Compound; Symmetry; measured; Method; Remark; Result
Cd3PtAu2; P4/mmm; -; GGA-PBEsol; -; "mass density 14.46 g/cm^3; mean NN distance 2.869 Å; lattice parameter a 3.019 Å; unit cell dimension c 11.67 Å; mean bond length between the Cd site and its 14 nearest neighbours 3.069 Å"
Al2P2SnO8; P-3; -; r2SCAN+rVV10; -; "mass density 2.784 g/cm^3; mean NN distance 1.589 Å; lattice parameter a 4.805 Å; unit cell dimension c 10.82 Å; mean bond length between the Al site and its 10 nearest neighbours 3.323 Å"
Sr2Ir; I4/mcm; -; r²SCAN; -; "mass density 6.729 g/cm^3; mean NN distance 3.157 Å; lattice parameter a 7.417 Å; unit cell dimension c 6.594 Å; shortest distance between iridium and a neighbouring atom 3.157 Å"
MgCrMn2B4; Pmmm; -; GGA-PBEsol; -; "mass density 5.359 g/cm^3; mean NN distance 1.966 Å; lattice parameter a 2.849 Å; cell parameter along the b axis 2.888 Å; unit cell dimension c 8.638 Å; mean bond length between the Mn site and its 6 nearest neighbours 2.072 Å"
UHg2; P6/mmm; density = 15.29 g/cm³ (hexagonal), a = 4.99, c = 3.23 Å (C32); GGA-PBEsol; -; "mass density 16.18 g/cm^3; mean NN distance 2.934 Å; lattice parameter a 5.061 Å; unit cell dimension c 2.957 Å; mean bond length between the Hg site and its 11 nearest neighbours 3.121 Å"
Cs3RuO4; I4/mmm; -; r²SCAN; -; "mass density 5.116 g/cm^3; mean NN distance 2.315 Å; lattice parameter a 6.838 Å; unit cell dimension c 7.826 Å; mean bond length between the Ru site and its 4 nearest neighbours 1.839 Å"
PtS2F2; C2/m; -; r2SCAN+rVV10; -; "mass density 5.264 g/cm^3; mean NN distance 1.965 Å; lattice parameter a 7.185 Å; cell parameter along the b axis 3.131 Å; unit cell dimension c 8.797 Å; angle between the a and c axes of the conventional cell 108.6 deg"
Ge2TiSe2Te2; C2/m; -; rev-vdW-DF2; doubtful: the cell's symmetry or starting geometry may have kept it from a lower structure; "mass density 5.242 g/cm^3; mean NN distance 2.532 Å; lattice parameter a 11.94 Å; cell parameter along the b axis 3.584 Å; unit cell dimension c 10.17 Å; angle between the a and c axes of the conventional cell 118.0 deg"
Rb3K2LiBi2; R-3m; -; HSE; -; "mass density 3.734 g/cm^3; mean NN distance 3.365 Å; lattice parameter a 6.242 Å; unit cell dimension c 30.03 Å; d_avg (Bi site to first-shell neighbours) 2.703 Å"
BeCu3O4; P-43m; -; r²SCAN; -; "mass density 5.561 g/cm^3; mean NN distance 1.745 Å; lattice parameter a 4.286 Å; mean bond length between the O site and its 4 nearest neighbours 1.865 Å"
Mg2ZnSe2Te; I-4m2; -; GGA-PBEsol; -; "mass density 4.092 g/cm^3; mean NN distance 2.561 Å; lattice parameter a 4.230 Å; unit cell dimension c 18.12 Å; mean bond length between the Mg site and its 4 nearest neighbours 2.660 Å"
Hf3Pb3C4Ge2; Pmm2; -; GGA-PBEsol; -; "mass density 9.250 g/cm^3; mean NN distance 2.316 Å; lattice parameter a 3.584 Å; cell parameter along the b axis 3.649 Å; unit cell dimension c 18.54 Å; d_avg (Hf site to first-shell neighbours) 2.354 Å"
Co2BiCu2In; P3m1; -; GGA-PBEsol; -; "mass density 10.38 g/cm^3; mean NN distance 2.528 Å; lattice parameter a 4.120 Å; unit cell dimension c 6.191 Å; mean bond length between the Bi site and its 14 nearest neighbours 3.029 Å"
Hf7Si; I4/mmm; -; r²SCAN; -; "mass density 12.71 g/cm^3; mean NN distance 2.969 Å; lattice parameter a 5.066 Å; unit cell dimension c 13.01 Å; d_avg (Hf site to first-shell neighbours) 3.157 Å"
Tl2Rb2TeSe; C2/c; -; GGA-PBEsol; -; "mass density 5.367 g/cm^3; mean NN distance 3.318 Å; lattice parameter a 11.16 Å; cell parameter along the b axis 15.38 Å; unit cell dimension c 7.938 Å; angle between the a and c axes of the conventional cell 134.4 deg"
Nb2MnFeIr2Al2; P-4m2; -; GGA-PBEsol; -; "mass density 10.97 g/cm^3; mean NN distance 2.622 Å; lattice parameter a 4.281 Å; unit cell dimension c 6.072 Å; mean bond length between the Nb site and its 8 nearest neighbours 2.624 Å"